- GaSc3O6 (space group No. 146): HSE03 (remark: doubtful: it includes the strain energy of another functional's geometry) ΔE_mix vs. R-3c Sc2O3 and R-3c Ga2O3 23.44 meV atom⁻¹